[r²SCAN+rVV10] an SnS-type monolayer of Pb2SSe (Pb and S above, Pb and Se below), uniform polarization reversal at fixed lattice, s is the path length over all atoms (remark: not checked against measurements): polar shift of the metal sublattice along the armchair (AC) direction at s = 0.05 Å = 0.10 Å, polar shift of the metal sublattice along the armchair (AC) direction at s = 0.1 Å = 0.08 Å, polar shift of the metal sublattice along the armchair (AC) direction at s = 0.15 Å = 0.05 Å, polar shift of the metal sublattice along the armchair (AC) direction at s = 0.2 Å = 0.01 Å, polar shift of the metal sublattice along the armchair (AC) direction at s = 0.26 Å = -0.04 Å, polar shift of the metal sublattice along the armchair (AC) direction at s = 0.29 Å = -0.06 Å